First-principles data

compound; symmetry; functional; calculated onset above band gap [eV]; onset of direct absorption at 10 per μm [eV]; direct absorption at 589 nm [per μm]; efficiency of an ideal solar cell 0.5 μm thick by direct absorption [%]
AgMgCl4; P21/c; r²SCAN+rVV10 shifted to the HSE06 gap; 0.07; 1.56; 19; 29.2